First-principles data

alpha-germanium selenide, B_{i} center / HSE06 (remark: this charge state isn't settled) / nearest-neighbour B–Se distance, charge state +3 2.07 Å / nearest-neighbour B–Se distance, charge state +1 2.04 Å / nearest-neighbour B–Se distance, charge state 0 2.05 Å
As2Se3 (space group C2/m), interstitial B / r²SCAN+rVV10 / nearest-neighbour B–Se distance, charge state +3 2.04 Å / nearest-neighbour B–Se distance, charge state +1 2.05 Å / nearest-neighbour B–Se distance, charge state -3 2.06 Å
2H-molybdenum diselenide (space group P63/mmc, hexagonal), B_{Mo} center / DD-RSH-CAM / nearest-neighbour B–Se distance, charge state +1 2.03 Å / off-center displacement of B (charge state +1) 0.91 Å / nearest-neighbour B–Se distance, charge state 0 2.03 Å / off-center displacement of B (charge state 0) 0.92 Å / nearest-neighbour B–Se distance, charge state -1 2.03 Å / off-center displacement of B (charge state -1) 0.92 Å
γ-InSe (space group R3m), interstitial B / r²SCAN+rVV10 (remark: this charge state isn't settled) / nearest-neighbour B–Se distance, charge state +3 1.99 Å / nearest-neighbour B–Se distance, charge state +1 1.96 Å / nearest-neighbour B–Se distance, charge state 0 1.84 Å / nearest-neighbour B–Se distance, charge state -1 1.88 Å
GeAsSe (space group Pnna, orthorhombic), B_{i} center / HSE06 (remark: the guest may have taken a host atom's site) / nearest-neighbour B–Se distance, charge state +1 2.05 Å
wurtzite CdSe (space group P63mc), interstitial B / HSE06 / nearest-neighbour B–Se distance, charge state +3 1.97 Å / nearest-neighbour B–Se distance, charge state +1 2.09 Å
Ge4Se3S (space group P-1, triclinic), B_{Se} center, an ordered alloy, on the 2i site with 3 Ge neighbours at a mean 2.56 Å / r²SCAN+rVV10 (remark: this charge state isn't settled) / nearest-neighbour B–Se distance, charge state +3 2.01 Å / off-center displacement of B (charge state +3) 3.14 Å / nearest-neighbour B–Se distance, charge state +1 2.09 Å / off-center displacement of B (charge state +1) 1.29 Å / nearest-neighbour B–Ge distance, charge state -1 2.10 Å / off-center displacement of B (charge state -1) 0.28 Å